First-principles data

* Ag₂GaBS₄ (space group I4̄): PET-MAD-S 1.6 (machine-learned potential) Hill shear modulus 18.37 GPa, Young's modulus (Voigt–Reuss–Hill average) 50.87 GPa, elastic constant C11 101.9 GPa, elastic constant C12 62.86 GPa, elastic constant C13 61.58 GPa, elastic constant C33 87.69 GPa
* CdZn₂HgTe₄ (space group I4̄): r2SCAN Hill shear modulus 19.26 GPa, Young's modulus (Voigt–Reuss–Hill average) 50.56 GPa, elastic constant C11 61.57 GPa, elastic constant C12 37.21 GPa, elastic constant C13 36.88 GPa, elastic constant C33 59.71 GPa
* Ti₄Ru₅Sn (space group P4/mmm): PET-OMat-S (machine-learned potential) Hill shear modulus 101.0 GPa, Young's modulus (Voigt–Reuss–Hill average) 259.4 GPa, elastic constant C11 365.8 GPa, elastic constant C12 114.5 GPa, elastic constant C13 123.7 GPa, elastic constant C33 351.2 GPa
* VW₃C₄ (space group Fmm2): PET-OMat-S (machine-learned potential) Hill shear modulus 240.5 GPa, Young's modulus (Voigt–Reuss–Hill average) 587.6 GPa, max. Γ phonon freq. (computed cell) 687.3 1/cm, ΔH_mix relative to VC (P6̄m2) and WC (P6̄m2) -16.57 meV atom⁻¹, Poisson's ratio (Voigt–Reuss–Hill average) 0.222, longitudinal wave speed c_L in a polycrystal 7.143 km s⁻¹
* Cd₄HgS₃Te₂ (space group Cm): PET-OMat-S (machine-learned potential) Hill shear modulus 15.62 GPa, Young's modulus (Voigt–Reuss–Hill average) 41.87 GPa, Poisson's ratio (Voigt–Reuss–Hill average) 0.341, longitudinal wave speed c_L in a polycrystal 3.410 km s⁻¹, polycrystalline transverse sound velocity 1.677 km s⁻¹, Debye temperature from elastic constants 180.5 K
* Ba₃MoO₆ (space group R3̄): r2SCAN Hill shear modulus 22.03 GPa, Young's modulus (Voigt–Reuss–Hill average) 60.93 GPa, elastic constant C11 127.8 GPa, elastic constant C12 65.24 GPa, elastic constant C13 70.95 GPa, elastic constant C33 113.5 GPa
* Zr₃Nb₂MoN₆ (space group P6̄m2): PET-OMAD-S (machine-learned potential) Hill shear modulus 131.1 GPa, Young's modulus (Voigt–Reuss–Hill average) 337.8 GPa, elastic constant C11 445.1 GPa, elastic constant C12 172.1 GPa, elastic constant C13 179.4 GPa, elastic constant C33 440.7 GPa
* Cs₂MgCdAs₂ (space group P4̄m2): PBEsol Hill shear modulus 15.42 GPa, Young's modulus (Voigt–Reuss–Hill average) 37.11 GPa, elastic constant C11 57.71 GPa, elastic constant C12 7.69 GPa, elastic constant C13 11.78 GPa, elastic constant C33 23.50 GPa
* Fe₃Co₃Ni₂ (space group R3̄m): EAM (force field) Hill shear modulus 51.61 GPa, Young's modulus (Voigt–Reuss–Hill average) 139.3 GPa, elastic constant C11 269.5 GPa, elastic constant C12 113.8 GPa, elastic constant C13 82.19 GPa, elastic constant C33 293.3 GPa
* Co₂CuAg₄Al (space group P4mm): MACE-MPA-0 (machine-learned potential) Hill shear modulus 41.50 GPa, Young's modulus (Voigt–Reuss–Hill average) 110.4 GPa, max. Γ phonon freq. (computed cell) 265.0 1/cm, Poisson's ratio (Voigt–Reuss–Hill average) 0.330, longitudinal wave speed c_L in a polycrystal 4.279 km s⁻¹, polycrystalline transverse sound velocity 2.157 km s⁻¹
* RuIr2NiAl4 (space group P4mm): MACE-MPA-0 (machine-learned potential) Hill shear modulus 112.3 GPa, Young's modulus (Voigt–Reuss–Hill average) 287.7 GPa, elastic constant C11 355.0 GPa, elastic constant C12 153.0 GPa, elastic constant C13 149.6 GPa, elastic constant C33 353.0 GPa
* Be₂SnSiSb₃As (space group P1): PET-MAD-S 1.6 (machine-learned potential) Hill shear modulus 38.06 GPa, Young's modulus (Voigt–Reuss–Hill average) 94.02 GPa, max. Γ phonon freq. (computed cell) 528.6 1/cm, ΔH_mix relative to Be₂SnSiAs₄ (I4̄) and Be₂SnSiSb₄ (I4̄) 16.86 meV atom⁻¹, Poisson's ratio (Voigt–Reuss–Hill average) 0.235, longitudinal wave speed c_L in a polycrystal 4.651 km s⁻¹
* Ag₄TeSe₃S₂ (space group Cm): PET-OMat-S (machine-learned potential) Hill shear modulus 16.82 GPa, Young's modulus (Voigt–Reuss–Hill average) 45.74 GPa, max. Γ phonon freq. (computed cell) 218.8 1/cm, Poisson's ratio (Voigt–Reuss–Hill average) 0.360, longitudinal wave speed c_L in a polycrystal 3.386 km s⁻¹, polycrystalline transverse sound velocity 1.584 km s⁻¹
* Sc3Au2Cu (space group P-3m1): PET-OMAD-S (machine-learned potential) Hill shear modulus 38.46 GPa, Young's modulus (Voigt–Reuss–Hill average) 102.6 GPa, elastic constant C11 165.8 GPa, elastic constant C12 78.56 GPa, elastic constant C13 68.68 GPa, elastic constant C33 165.6 GPa
* MgScNO (space group P4/mmm): HSE06 Hill shear modulus 147.7 GPa, Young's modulus (Voigt–Reuss–Hill average) 352.0 GPa, elastic constant C11 398.4 GPa, elastic constant C12 60.65 GPa, elastic constant C13 109.2 GPa, elastic constant C33 357.9 GPa
* Sr4S3 (space group R-3m): PET-MAD-S 1.6 (machine-learned potential) Hill shear modulus 22.37 GPa, Young's modulus (Voigt–Reuss–Hill average) 55.72 GPa, elastic constant C11 71.27 GPa, elastic constant C12 21.62 GPa, elastic constant C13 18.96 GPa, elastic constant C33 67.38 GPa
* MgAlSbTe (space group Cm): PBEsol Hill shear modulus 18.45 GPa, Young's modulus (Voigt–Reuss–Hill average) 48.58 GPa, Poisson's ratio (Voigt–Reuss–Hill average) 0.316, longitudinal wave speed c_L in a polycrystal 4.146 km s⁻¹, polycrystalline transverse sound velocity 2.150 km s⁻¹, Debye temperature from elastic constants 227.4 K
* TaNb₃Ir₂Al₆ (space group P3m1): PET-OMat-S (machine-learned potential) Hill shear modulus 94.91 GPa, Young's modulus (Voigt–Reuss–Hill average) 238.6 GPa, max. Γ phonon freq. (computed cell) 514.2 1/cm, ΔH_mix relative to Ta₂IrAl₃ (P63/mmc) and Nb₂IrAl₃ (P63/mmc) 1.115 meV atom⁻¹, Poisson's ratio (Voigt–Reuss–Hill average) 0.257, longitudinal wave speed c_L in a polycrystal 5.722 km s⁻¹
* Co4PtNi4 (space group I4/mmm): PET-OMat-S (machine-learned potential) Hill shear modulus 98.66 GPa, Young's modulus (Voigt–Reuss–Hill average) 252.6 GPa, elastic constant C11 345.5 GPa, elastic constant C12 79.54 GPa, elastic constant C13 151.7 GPa, elastic constant C33 268.0 GPa
* CaRh2GaSi (space group P4/nmm): MACE-MPA-0 (machine-learned potential) Hill shear modulus 35.84 GPa, Young's modulus (Voigt–Reuss–Hill average) 96.94 GPa, elastic constant C11 155.4 GPa, elastic constant C12 65.85 GPa, elastic constant C13 98.32 GPa, elastic constant C33 156.3 GPa
* In₄Al₂P₃Sb₃ (space group R3): PET-OMAD-S (machine-learned potential) Hill shear modulus 21.68 GPa, Young's modulus (Voigt–Reuss–Hill average) 57.34 GPa, elastic constant C11 80.03 GPa, elastic constant C12 40.49 GPa, elastic constant C13 34.06 GPa, elastic constant C33 109.9 GPa
* NaRaIrH₆ (space group F4̄3m): PET-MAD-S 1.6 (machine-learned potential) Hill shear modulus 5.22 GPa, Young's modulus (Voigt–Reuss–Hill average) 14.89 GPa, elastic constant C11 62.25 GPa, elastic constant C12 19.56 GPa, elastic constant C44 0.86 GPa, Poisson's ratio (Voigt–Reuss–Hill average) 0.427
* TiPt₂Zn₂ (space group C2/m): SevenNet-l3i5 (machine-learned potential) Hill shear modulus 40.85 GPa, Young's modulus (Voigt–Reuss–Hill average) 112.9 GPa, Poisson's ratio (Voigt–Reuss–Hill average) 0.382, longitudinal wave speed c_L in a polycrystal 4.120 km s⁻¹, polycrystalline transverse sound velocity 1.800 km s⁻¹, Debye temperature from elastic constants 245.4 K
* Ca2Ir2Ni (space group Immm): PET-OMat-S (machine-learned potential) Hill shear modulus 39.41 GPa, Young's modulus (Voigt–Reuss–Hill average) 104.1 GPa, Poisson's ratio (Voigt–Reuss–Hill average) 0.321, longitudinal wave speed c_L in a polycrystal 4.165 km s⁻¹, polycrystalline transverse sound velocity 2.140 km s⁻¹, Debye temperature from elastic constants 262.0 K
* Fe2PtPd (space group P4/mmm): PET-OMat-S (machine-learned potential) Hill shear modulus 127.4 GPa, Young's modulus (Voigt–Reuss–Hill average) 282.5 GPa, elastic constant C11 349.4 GPa, elastic constant C12 -15.30 GPa, elastic constant C13 58.00 GPa, elastic constant C33 195.1 GPa
* Cu₃BiSe₄ (space group Pmn2₁): SevenNet-l3i5 (machine-learned potential) Hill shear modulus 9.71 GPa, Young's modulus (Voigt–Reuss–Hill average) 27.58 GPa, Poisson's ratio (Voigt–Reuss–Hill average) 0.420, longitudinal wave speed c_L in a polycrystal 3.370 km s⁻¹, polycrystalline transverse sound velocity 1.250 km s⁻¹, Debye temperature from elastic constants 146.7 K
* Ti₃WCu₂ (space group P4/mmm): PET-MAD-S 1.6 (machine-learned potential) Hill shear modulus 36.92 GPa, Young's modulus (Voigt–Reuss–Hill average) 101.5 GPa, elastic constant C11 164.7 GPa, elastic constant C12 137.6 GPa, elastic constant C13 117.6 GPa, elastic constant C33 150.1 GPa
* Al5As3Sb2 (space group Cm): PET-OMat-S+D3(BJ) (machine-learned potential) Hill shear modulus 34.44 GPa, Young's modulus (Voigt–Reuss–Hill average) 87.81 GPa, Poisson's ratio (Voigt–Reuss–Hill average) 0.275, estimated Vickers hardness (empirical correlation) 5.200 GPa, longitudinal wave speed c_L in a polycrystal 5.278 km s⁻¹, polycrystalline transverse sound velocity 2.941 km s⁻¹
* Zn7S2Te5 (space group R3m): PBEsol Hill shear modulus 25.47 GPa, Young's modulus (Voigt–Reuss–Hill average) 66.20 GPa, elastic constant C11 93.33 GPa, elastic constant C12 36.98 GPa
* Zr8AlIn3 (space group Imm2): MACE-MPA-0 (machine-learned potential) Hill shear modulus 48.80 GPa, Young's modulus (Voigt–Reuss–Hill average) 126.2 GPa, max. Γ phonon freq. (computed cell) 263.9 1/cm, ΔH_mix relative to Zr₂In (P63/mmc) and Zr₂Al (P63/mmc) 5.018 meV atom⁻¹, Poisson's ratio (Voigt–Reuss–Hill average) 0.292, longitudinal wave speed c_L in a polycrystal 4.888 km s⁻¹
* Ti₂RhSi₂ (space group C2/m): PET-OMat-S (machine-learned potential) Hill shear modulus 78.24 GPa, Young's modulus (Voigt–Reuss–Hill average) 202.1 GPa, Poisson's ratio (Voigt–Reuss–Hill average) 0.292, longitudinal wave speed c_L in a polycrystal 6.861 km s⁻¹, polycrystalline transverse sound velocity 3.720 km s⁻¹, Debye temperature from elastic constants 501.4 K
* La₄CSe₃ (space group P2/c): PET-OMat-S (machine-learned potential) Hill shear modulus 36.53 GPa, Young's modulus (Voigt–Reuss–Hill average) 93.20 GPa, Poisson's ratio (Voigt–Reuss–Hill average) 0.276, longitudinal wave speed c_L in a polycrystal 4.355 km s⁻¹, polycrystalline transverse sound velocity 2.423 km s⁻¹, Debye temperature from elastic constants 268.3 K